Q: What does transition-state theory on optB88-vdW//r2SCAN+rVV10 give for the reaction CoCp2 → C10H9Co* + H* (by C-H scission; CoCp2 = bis(cyclopentadienyl)cobalt) at a full inhibitor layer of (dimethylamino)trimethylsilane (bound by SiMe3(NMe2) → SiC5H14N* + ½ H2; 2.0 per nm²) on bare Co(0001) (1.47 nm² cell, gas at 10 Pa) (remark: not checked against measurements; its electronic state is in doubt; the inhibitors move aside, over an unknown barrier; with estimated vibrations)?
A: The Arrhenius activation energy for reaction from the adsorbed state (250 °C) is 0.33 eV, the log10 k_fwd (k_fwd in s⁻¹, adsorbed reactant) at 250 °C is 8.0 and the log10 of the backward rate constant (s⁻¹) at 250 °C is 6.2.

Q: What does B2GP-PLYP-D3(BJ)//ωB97X-D3(BJ) give for dissociative ionization of gas-phase SiF(OH)2 by electron impact to give Si(OH)2⁺ + F + 2e⁻ (remark: not checked against measurements)?
A: The 0 K thermochemical limit for the reaction is 13.55 eV.